- Y5SbP4 (Immm, orthorhombic): OFR2 N(E) within ~0.2 eV of EF 0.112 states/eV per atom
- SrCaNi2Zn (Imm2), on the lattice of SrCaPd2Zn: PBEsol N(E) within ~0.2 eV of EF 0.558 states/eV per atom
- MgPd5 (Cmmm), +1.2% biaxial strain in the (001) plane: HISS N(E) within ~0.2 eV of EF 0.533 states/eV per atom, elastic strain energy 1.355 meV/atom, mean in-plane stress σ∥ (positive = tensile) 0.961 GPa
- Ti2SiGe3 (C2, monoclinic): LDA (VWN) N(E) within ~0.2 eV of EF 0.374 states/eV per atom
- Sr2IrGe (R3m, rhombohedral): HSE06 N(E) within ~0.2 eV of EF 0.723 states/eV per atom, average band velocity magnitude at EF 4.591 10⁵ m/s
- LaYAuZn (F-43m, cubic): MS2 N(E) within ~0.2 eV of EF 0.766 states/eV per atom, average band velocity magnitude at EF 4.227 10⁵ m/s
- Sc2AlSi2 (Immm, orthorhombic): r2SCAN N(E) within ~0.2 eV of EF 0.472 states/eV per atom, Drude plasma energy ħω_p averaged over directions 4.324 eV, ρ × λ (directional average) 14.59 10⁻¹⁶ Ω m²
- Ni3GaSi2 (P6/mmm): MGGAC N(E) within ~0.2 eV of EF 0.327 states/eV per atom
- Sr3In4 (Immm): vdW-DF3-opt2 (remark: doubtful: it relaxed to a cell whose proportions differ from the given one's by over 8%) N(E) within ~0.2 eV of EF 0.481 states/eV per atom
- TiPtAl2 (Fm-3m): HSE06 N(E) within ~0.2 eV of EF 0.334 states/eV per atom, spin polarization ratio near the Fermi energy 73.47 %, largest single-site spin moment (m_max) 1.646 Bohr magnetons
- SrMgZn5 (I-4m2), on the lattice of SrMgAu5: OFR2 N(E) within ~0.2 eV of EF 0.342 states/eV per atom
- LaHfPd2 (P4/mmm, tetragonal): r2SCAN+SOC N(E) within ~0.2 eV of EF 0.785 states/eV per atom